Compound & Symmetry & Case & Theory & Remark & Result \\
\hline
second transition state in the aqueous cleavage of the Si-F bond of Si(OH)3-F by OH⁻ & - & 3 further explicit waters, etchant at 1 mol/L, associative path; at this point: Si-F breaks & ωB97M-V/SMD//B3LYP-D4 & - & Wiberg bond index of the Si–F bond to the leaving group 0.24; intrinsic atomic orbital partial charge on the central silicon atom 1.90 e; IAO atomic charge on the departing F atom -0.66 e \\
Ge–Ge bond scission by OH⁻ in water for the germanium model cluster GeH(GeH3)(OH)–GeH3 & - & 3 further explicit waters, etchant at 1 mol/L, associative path & ωB97M-V/C-PCM//B3LYP-D4 & this method missed its lab check & Gibbs free energy of the reactant complex relative to the separated reactants at 25 °C 12.2 kJ mol⁻¹; Gibbs energy of activation for TS1 measured from the separated reactants (Ge-O formation and H transfer, 25 °C) 32.5 kJ mol⁻¹; Gibbs free energy of the first intermediate (adduct) relative to the separated reactants at 25 °C 21.8 kJ mol⁻¹; Gibbs free energy of TS2 (Ge–Ge bond cleavage) relative to the separated reactants at 25 °C 53.7 kJ mol⁻¹; ΔG(separated reactants → Int2) at 25 °C, with the bond cleaved and a new substituent on the central atom 43.3 kJ mol⁻¹; G(TS3, H transfer) − G(isolated reactants) at 25 °C 70.1 kJ mol⁻¹ \\
amorphous AlF3 & - & reaction Al(acac)* + F* + Sn(acac)2(g) → Al(acac)2* + SnF(acac)(g) at a top Al atom (originally bonded to 5 F), 1.39 nm² cell & r²SCAN+rVV10 & not checked against measurements; crowded by its periodic images; one site of one small amorphous model & ligand uptake energy (negative = exothermic) -0.81 eV \\
gas-phase BH2(OH) fragmentation yielding BH2 and OH & - & - & r²SCAN-D4//ωB97X-D3(BJ) & not checked against measurements & bond dissociation energy D_0 6.26 eV \\
Hf2Si & I4/mcm & stoichiometric crystal & RPBE + transition-state theory with r²SCAN vibrations & the same calculation in r2SCAN missed its lab check on diffusion in compounds; a lower path may exist & activation energy for net-transport (non-tracer) diffusion of whole formula units along the c axis at 300 °C 5.35 eV; log10[Df.u. (cm² s⁻¹)] for net mass transport, not tracer diffusion, at 100 °C, ∥ c -72.5; log10[Df.u. (cm² s⁻¹)] for net mass transport, not tracer diffusion, at 300 °C, ∥ c -47.3; log10[Df.u. (cm² s⁻¹)] for net mass transport, not tracer diffusion, at 400 °C, ∥ c -40.3 \\
TiN(111) covered by 2/3 ML O + 1/3 ML OH, both on the N sites that continue the bulk lattice & - & O atom (in O2; bonded to O, and to Ti of the surface; one of 2 alike) of reacted O3 (split into O (on Ti) and O2 (on Ti)), coverage 1.08 per nm² & RPBE ΔSCF on r²SCAN+rVV10 geometries & its lab check passed, but had no case like this; an idealized termination; other products may be lower & O 1s core-electron binding energy (CEBE) from EF on a scale anchored to one measured line 531.40 eV \\
Si & - & (Te_Si + C_i) complex, charge +2, C1 symmetry, local vibrational mode: the highest of 5, mainly a stretch of Si-C & PBEsol at r²SCAN's lattice & - & harmonic mode frequency ω (64-site supercell, Brillouin zone sampled at one point) 856 cm⁻¹ \\
amorphous In2O3 & - & O atom (bonded to 4 In; 3.70 Å from the defect) at an O vacancy holding one H (charge +1; as H on metal; the missing O was bonded to 4 In; nearest metals In at 2.0 Å, In at 2.1 Å, In at 2.4 Å, In at 2.4 Å and In at 3.7 Å) & LAK on r²SCAN geometries & such values missed their lab check; a learned potential made the glass & nuclear quadrupole coupling constant C_Q of ¹⁷O 3.19 MHz \\
cubic Laves phase YAl2 & - & r2SCAN structure & r²SCAN with spin–orbit coupling & - & ρ₀ × λ, isotropic constant electron mean free path 17.5 ×10⁻¹⁶ Ω m² \\
free-standing TiO2(100) thin film (rutile, P42/mnm, 10 cation layers) & - & bare & r²SCAN+rVV10 & not checked against measurements & average bond length d_avg of O coordinated to 2 metal atoms at the surface with higher E_vac 1.84 Å; average Bader charge of 2-fold cation-coordinated oxygen at the higher-vacuum-level surface -1.06 e; average bond length d_avg of O coordinated to 3 metal atoms at the surface with higher E_vac 1.99 Å; average Bader charge of 3-fold cation-coordinated oxygen at the higher-vacuum-level surface -1.20 e \\
CO2(a) → CO(a) + O(a) on the Si-terminated (112) face of the tetragonal polymorph of WSi2 & - & - & r²SCAN+rVV10//rev-vdW-DF2 & the same calculation in rev-vdW-DF2 missed its lab check & energy barrier for the surface reaction from the adsorbed initial state 0.71 eV; ETS relative to the gas-phase reactant -0.40 eV \\
SiCl3N(CH3)2 adsorbed on Si-terminated TiSi(210) (axes b < c < a) & - & - & rev-vdW-DF2 & this method missed its lab check on binding energies & G_ads (harmonic), 10 Pa, 200 °C 0.46 eV; G_ads (harmonic), 10 Pa, 300 °C 0.73 eV; G_ads (harmonic), 10 Pa, 400 °C 0.99 eV \\
SiO2(101) (α-cristobalite) with a surface hydroxyl density of 4.9 nm⁻² in the form of single silanols & - & etch step (*O)2(*S)SiF + CH3F(g) → (*O)(*S)SiF2 + *OCH3 (CH3F breaking the Si-O back bond; S in place of one of the site's O neighbours), 1.63 nm² cell & ωB97M-V//r²SCAN+rVV10 & not checked against measurements & E(product) − E(separated reactants) 0.31 eV \\
O-vacancy defect near the SiO2–4H-SiC(1-100) interface & - & 0.3 Å into the amorphous SiO2 from interface 2, at a site bonded to 2 Si & HSE06 & one site in one model; this method missed its lab check & 29Si isotropic hyperfine interaction at the main spin-bearing atom, charge state +1 -167.1 MHz \\
substrate-free HfO2 film 8 cation layers thick, cut parallel to the (112) plane of the tetragonal P42/nmc crystal & - & indexed on a 3.6 × 3.6 × 5.2 Å cell, with 1 NH3 taken up on each face per 36 Å² cell & r²SCAN+rVV10 & not checked against measurements; it may have no barrier to the lower form; only metastable & effective coordination number (ECoN) of cation layer 1, counted from the surface (average of the two surfaces) 5.7; effective coordination number (ECoN) of cation layer 2, counted from the surface (average of the two surfaces) 6.15; effective coordination number (ECoN) of cation layer 3, counted from the surface (average of the two surfaces) 7.0; effective coordination number (ECoN) of cation layer 4, counted from the surface (average of the two surfaces) 6.35 \\
O-vacancy defect near the interface of an amorphous HfO2 film on amorphous InGaZn4O7 & - & 0.6 Å into the amorphous InGaZn4O7 from interface 1, total charge 0, reaction: the O vacancy + H2 → 2 H on its cations & HISS & one path at one site in one model; the H2 is bound to the site; the reactants have a lower arrangement; not checked against measurements & IS energy referenced to the separated reactants, neutral site and gas-phase H2 1.20 eV \\
aqueous [MoO2(C6H4NO2)(OH)(H2O)] & - & octahedral, singlet, ligand bound by 1 carboxyl O and 1 ring N; ligand, in any protonation state: picolinate & B3LYP-D4/C-PCM with 12 explicit outer waters & a structure keeps a stray imaginary mode & number of hydrogen bonds accepted from outer-sphere water molecules 4 \\
CrB-type SrSi & Cmcm & r2SCAN structure, axes c < a < b & LAK + Boltzmann transport with a constant mean free path & the same calculation in r2SCAN missed its lab check; the mean Hall coefficient's sign depends on the scattering that is assumed; so anisotropic that a polycrystal's value can lie far from the mean & ordinary Hall coefficient R0 at 295 K in a weak field parallel to a (negative for electron-like carriers) -26.4 ×10⁻¹⁰ m³/C; weak-field ordinary Hall coefficient at 295 K with the magnetic field along the b axis 24.0 ×10⁻¹⁰ m³/C; ordinary weak-field Hall coefficient at 295 K with the field along the c axis (negative for electron-like carriers) -7.40 ×10⁻¹⁰ m³/C; 295 K ordinary Hall coeff. (low field, avg. over directions, − for electrons, + for holes) -3.24 ×10⁻¹⁰ m³/C \\
Mo(NH)F5* → Mo(HF)NF4* on the Mo/N-terminated β-Mo2N(001) surface & - & - & optB88-vdW//rev-vdW-DF2 & the same calculation in rev-vdW-DF2 missed its lab check; a lower path, on which other bonds change too, may exist & energy barrier for the surface reaction from the adsorbed initial state 1.33 eV \\
gas-phase reaction SiH3N(C(CH3)(NCH(CH3)2))(CH(CH3)2) → HiPr-amd + SiH2 & - & HiPr-amd: N,N'-diisopropylacetamidine & transition-state theory on r²SCAN-D4//PBE0-D3(BJ) with Lindemann falloff & the same calculation in ωB97M-V missed its lab check on main-group rates; the saddle lies below the separated products & common logarithm of an upper bound to k in s⁻¹ at 300 °C, N2 bath gas at 100 Pa -6.8 \\
the reactant complex of the gas-phase reaction Ru(cymene) + Si(OH)4 → RuH(OSi(OH)3)(cymene) & - & triplet; second reactant: a molecular model of a silanol, in a model with no Si-H; surface modeled: silica; cymene: p-cymene & r²SCAN-D4//ωB97X-D3(BJ) (ωB97X-V for some structures) & not checked against measurements & enthalpy relative to the separated reactants at 298 K -86.3 kJ mol⁻¹ \\
Hf in place of Zr at the 180° domain wall on (100) in polar orthorhombic (Pca21) Hf0.5Zr0.5O2 & - & with the tetragonal pattern reversed and the polar layers in register, cations ordered in planes that alternate along c, charge 0, defect at (0.5, 0, 0.5) of the non-polar parent's cell, one defect per 51 Å² of wall, wall moving with oxygen crossing the cation plane & r²SCAN on r²SCAN+rVV10 geometries & not checked against measurements & easier-direction activation barrier for a domain-wall step across the defect 0.089 eV; migration barrier for the domain-wall step through the defect, harder direction 0.116 eV; maximum cumulative energy rise as the domain wall passes the defect, easier direction 0.125 eV; overall barrier to wall passage through the defect, higher-barrier direction 0.130 eV; Eb of the pristine domain wall (same wall area) 0.105 eV \\
ferroelectric orthorhombic (Pca2_1) HfO2 with 1.56% uncompensated oxygen vacancies (per O site) & - & (001) film at +2% biaxial strain, Hf32O63 cell, single domain, axis 1 the long one and 3 along the polarization as counted from fluorite & PBEsol & not checked against measurements & elastic constant C44 86 GPa; elastic constant C55 76 GPa; elastic constant C66 112 GPa \\
bare tungsten(110) & - & reaction [C4H10O3P]H* + Hf(NEtMe)4 → [C4H10O3P]Hf(NEtMe)3* + HNEtMe (Hf(NEtMe)4 = tetrakis(ethylmethylamido)hafnium) at a full inhibitor layer of butylphosphonic acid (bound by BuPO3H2 → PC4H10O3* + ½ H2; 5.4 per nm²), 1.48 nm² cell, gas at 10 Pa & transition-state theory on rev-vdW-DF2//r²SCAN+rVV10 & not checked against measurements; from a constrained structure, not a true saddle; with estimated vibrations & Arrhenius activation energy of the reaction from the adsorbed state at 250 °C 6.03 eV; log10[k(250 °C)/s⁻¹] for the adsorbed precursor state reacting -48.7; log10 of the reactive sticking coefficient at 250 °C -64.2 \\